Simulation summary

- KMnPuSe3 [Cmcm, #63]: r²SCAN+rVV10 shifted to the HSE06 gap refractive index at 589 nm (along a) 2.43, refractive index at 589 nm (along b) 2.20, refractive index at 589 nm (along c) 2.51
- Na2VBr4 [Cmmm]: r²SCAN+U+rVV10 mean electron mass 1.60 electron masses
- Hf4Ir7Si6 [Im-3m, #229]: DFT-r2SCAN elastic constant (C11) 368 GPa, elastic constant (C12) 169 GPa, elastic constant (C44) 130 GPa
- La2Rh6As3 [P-62m, #189]: DFT-r2SCAN calculated band gap 0.0 eV
- CePa9O20 [P-1]: DFT-r2SCAN mean Bader charge (Ce) 2.13 e, mean Bader charge (Pa) 2.73 e, mean Bader charge (O) -1.33 e
- VNi3 [Pmmn, #59]: DFT-r2SCAN bulk modulus 240 GPa
- Ca2SeF2 [I4/mmm, #139]: DFT-r2SCAN mean Bader basin volume (Ca) 12.5 Å³, mean Bader basin volume (Se) 36.4 Å³, mean Bader basin volume (F) 13.0 Å³
- ordered RbI0.25Cl0.75 [I4/mmm, #139]: r²SCAN+SOC valence spin splitting 0.00 meV, valence spin splitting coefficient α 0.00 eV Å, conduction spin splitting 0.00 meV, conduction spin splitting coefficient α 0.00 eV Å
- Ag8SeS2 [C2/m, #12]: DFT-r2SCAN absorption of a small sphere in water (400 to 700 nm) 17 μm²/μm³, absorption of a small sphere in water (700 to 1350 nm) 6.7 μm²/μm³
- ordered Cs0.5Li0.5HgBr3 [R-3, #148]: r²SCAN+rVV10 shifted to the HSE06 gap refractive index at 589 nm (across c) 1.97, refractive index at 589 nm (along c) 1.92
- CaCuIn2 [Cmcm, #63]: DFT-r2SCAN field gradient Vzz (Ca) 1.51 ×10²¹ V/m², field gradient's asymmetry (Ca) 0.69, quadrupole coupling size (Ca) 1.49 MHz, highest NQR line (Ca) 0.302 MHz, field gradient Vzz (Cu) -1.29 ×10²¹ V/m², field gradient's asymmetry (Cu) 0.70
- K2YNb5O15 [P4/mbm, #127]: DFT-r2SCAN field gradient Vzz (K) 1.67 ×10²¹ V/m², field gradient's asymmetry (K) 0.39, quadrupole coupling size (K) 2.44 MHz, highest NQR line (K) 1.25 MHz, field gradient Vzz (Y) 1.89 ×10²¹ V/m², field gradient's asymmetry (Y) 0.00